DFT results

Q: What does r2SCAN+rVV10 give for a (11-3) slab of Rb6PdGe4Cl24 (#12)?
A: The surface energy per unit area is 0.1 J/m².